Formula	Space group	Case	Method	Result
cubic Co₂ZnTe₄	Fd-3m	T/K = 600	DFT (r2SCAN)	phonon thermal conductivity 4.7 W/m·K; lattice contribution to thermal conductivity in the isotopically pure limit 4.8 W/m·K; lattice contribution to the thermal conductivity with 100 nm grains 2.8 W/m·K; lattice contribution to the thermal diffusivity 2.7 mm²/s; isochoric heat capacity per unit volume 1.77 MJ/(m³ K); heat-capacity-weighted anharmonic phonon linewidth as a percentage of frequency 1.6
monoclinic Ag₃In₂P₃O₁₂	C2/c	T/K = 300	DFT (r2SCAN)	heat-carrier mean free path (median) 1.1 nm; thermal-conductivity-weighted median phonon group velocity 1.3 km s⁻¹; τ_median of heat-conducting phonons 1.1 ps